Simulation summary

According to GGA-PBEsol, HgPdZr4 [P4/mmm] has a B0 of 123 GPa.
At the GGA-PBEsol level, Ir7Nb [Fm-3m] shows a B0 of 364 GPa.
At the GGA-PBEsol level, Cu2MnSe2SiTe2 [Fmm2] shows a B0 of 63 GPa.
According to PET-OMat-S (machine-learned potential), Co4Fe3Ge [P4/mmm] has a B0 of 162 GPa.
At the PET-OMat-S (machine-learned potential) level, Al4AsP3 [P3m1] shows a B0 of 77 GPa.
At the GGA-PBEsol level, BaSrFe2Rh2P4 [C222] shows a B0 of 99 GPa.
According to rVV10, Br3ClSe4V4 [Cm] has a B0 of 33 GPa.
At the PET-OMat-S (machine-learned potential) level, AuBa [R-3m] shows a B0 of 23 GPa.